Calculated properties

Within RPBE, W_Rh at the Σ5 (310)[001] STGB of CsCl-type RhAl (1 solute atom per 0.84 nm²) (remark: not checked against measurements) is found to have a minimum segregation energy over all sites, relative to a substitutional site in bulk RhAl (negative if bound) of -0.71 eV.